First-principles data

- hydroxylated (101) surface of α-cristobalite SiO2, 4.9 OH nm⁻², all single silanols, reaction O-SiMe3* + ZrCl4 → O-ZrCl3* + SiMe3Cl (inhibitor's displacement; following O-H* + SiMe3(NMe2) → O-SiMe3* + HNMe2; the grafted Si is bonded to one O of the surface), periodic surface cell, 1.63 nm²: rev-vdW-DF2//r2SCAN+rVV10 (remark: not checked against measurements) adsorption energy prior to reaction, negative for binding -0.81 eV, net reaction energy including product desorption, from separated reactants to separated products -0.22 eV, E_rxn with the gaseous product still adsorbed, relative to the separated reactants -0.61 eV, product desorption energy 0.39 eV